DFT results

[r²SCAN] magnesium cadmium zinc telluride (MgCdZnTe₃) in Cm, No. 8, (0 1 0) face, 6.7 Å film: ionization energy = 5.64 eV
[rMS-RPBEl] Mo-Pt compound MoPt in Pmma, No. 51, (1 1 0) face, 7.0 Å film: density of electronic states g(E) within roughly 0.2 eV on either side of the Fermi level = 1.032 states/eV per atom
[GGA-PBEsol] Cu9CoSb2 in P-3m1 (remark: doubtful): density of electronic states g(E) within roughly 0.4 eV on either side of the Fermi level = 0.585 states/eV per atom, Cu₃Sb–Cu₃Co mixing energy (Pm3̄m endmembers as reference) = 41.82 meV atom⁻¹
[PET-MAD-S 1.6+D3(BJ) (machine-learned potential)] BiFS (112̄0) in P6₃mc, No. 186, 8.1 Å film: specific surface energy = 0.55 J/m²
[rSCAN] SnGeSc4Te8 in C222: calculated VBM–CBM gap = 0.44 eV
[MVS] NbReS4 in P-1: density of electronic states g(E) within roughly 0.4 eV on either side of the Fermi level = 0.276 states/eV per atom
[DFT-LDA] Ti-Au-Ga compound Ti₆AuGa₅ in Immm, No. 71, (0 0 1) face, 11.8 Å film: density of electronic states g(E) within roughly 0.2 eV on either side of the Fermi level = 0.965 states/eV per atom
[HSE] cadmium zinc selenide (Cd₅ZnSe₆) in P3m1, No. 156, neutral Se vacancy (site 1 of 6), 36-atom cell, from the pure elements (remark: doubtful: it includes the strain energy of another functional's geometry): formation enthalpy = 3.08 eV